At the DD-r²SCAN level, P on O's site in wurtzite ZnO in P63mc (net spin 1 μB at charge 0 and 0 μB at charge -1) (remark: such values missed their lab check) shows a free-to-bound emission linewidth at 0 K (hole capture in charge state -1) of 0.37 eV. According to rev-vdW-DF2, SiH4 adsorbed on I-precovered (5.2 nm⁻²) Si-terminated NbSi2(10-12) (lateral cell area: 1.53 nm²) (remark: a rough estimate, and no saddle) has an energy barrier for the molecule to penetrate the adlayer, relative to the gas phase of 0.24 eV. According to r²SCAN on HSE06 geometries, the O–S complex (O(i)–S(C)) in 4H-SiC (4H polytype, charge +1, spin 1/2, on the quasi-cubic site of C, about C1 symmetry, nucleus: C with 4 Si at 1.87 to 1.89 Å, 2.75 Å from the atom with the most spin) (remark: this charge is never the stable one) has a site spin magnetisation (Voronoi-cell integration) of 0.043 electrons. At the r²SCAN+rVV10 level, B3-type Zn0.67Mg0.33O with Ca at 8.33% cation-site occupancy (σ = 0, single SQS configuration, Zn28Mg16Ca4O48) shows an effective coordination of O atoms of 3.9 and a mean bond length around O of 1.981 Å. According to r²SCAN, V_Si near the SiO2/Si(111) interface (4.0 Å from interface 1 into the Si, bonded to 4 Si atoms) (remark: one site in one model; a nearby site is lower; a lower state of another sort isn't counted; the same calculation in HSE06 missed its lab check) has an ε(0/-1) − E_VBM, Si of 0.54 eV. At the r²SCAN level, K diffusion by exchange with a vacancy in trigonal V2N in P-31m (occupying the V lattice site, associated with a missing V atom) (remark: this method missed its lab check) shows a diffusion activation energy at constant vacancy concentration of 1.67 eV. According to binary-encounter-Bethe (BEB) theory on G0W0 levels//ωB97X-D3(BJ), gaseous SnCl2(NMe2) (name: dichloro(dimethylamido)tin) (remark: not checked against measurements) has a Maxwell-averaged electron ionisation rate coefficient ⟨σv⟩ at T_e = 2 eV of 7.2e-16 m³/s, a Maxwell-averaged electron ionisation rate coefficient ⟨σv⟩ at T_e = 3 eV of 5.4e-15 m³/s, a Maxwell-averaged electron ionisation rate coefficient ⟨σv⟩ at T_e = 5 eV of 3.2e-14 m³/s and a Maxwell-averaged electron ionisation rate coefficient ⟨σv⟩ at T_e = 10 eV of 1.5e-13 m³/s. At the r²SCAN+rVV10 level, sphalerite-type ZnO with Na and Sc occupying 8.33% and 8.33% of the cation sublattice, respectively (σ = 0, single SQS configuration, Zn40Na4Sc4O48) shows an effective coordination of O atoms of 3.9 and a mean bond length around O of 1.977 Å. At the r²SCAN+rVV10 level, the band of the scissor of GeH2 bonded to Ge and Si (one mode per cell) at the reacting site after the step Ge2H6(g) → Ge2H5* + H* (at two bonded surface atoms (bare Si and bare Si)) on Si(110) with adsorbed H covering the rest of the surface (A_cell = 1.3 nm²) (remark: not checked against measurements; the product may have lower forms) shows an integrated IR absorption intensity per cell, polarised along the surface normal of 6.4 km/mol. According to HSE06, the Zn–Hf complex (Zn(Al)–Hf(Al)) in AlN (charge +1, spin 1/2, about Cs symmetry, nucleus: N with 4 Al at 1.89 to 1.90 Å, 2.92 Å from the atom with the most spin) has a spin-up minus spin-down p occupation in the atom's PAW sphere of 0.036 electrons. At the r²SCAN ΔSCF on r²SCAN+rVV10 geometries level, an O atom (in Cl2MoO; bonded to Mo, and to Rh of the surface) of reacted MoOCl4 (split into Cl2MoO (on Rh) and 2 × Cl (on Rh)) on pristine rhodium (111) substrate (adsorption density 1.01 nm⁻²) (remark: not checked against measurements; other products may be lower) shows an O 1s binding energy shift relative to O bonded to Mo in gas-phase MoOCl4 (work function of the adsorbate-free surface added) of -3.74 eV, an O 1s BE shift, initial-state part (adsorbate-free surface WF added, reference: O bonded to Mo in gas-phase MoOCl4) of -1.03 eV and an electronic relaxation part of the work-function-corrected oxygen 1s XPS shift vs. O attached to Mo in MoOCl4 vapour (Φ of the adsorbate-free surface added) of -2.71 eV. According to DD-PBE0 on HSE06 geometries, In on the P site in InP (charge -1, spin 1/2, about Cs symmetry, nucleus: In with 3 P at 2.56 to 2.61 Å and 1 In at 2.65 Å, 2.65 Å from the atom with the most spin, mean of 2 alike) has a site spin magnetisation (Voronoi-cell integration) of 0.038 electrons.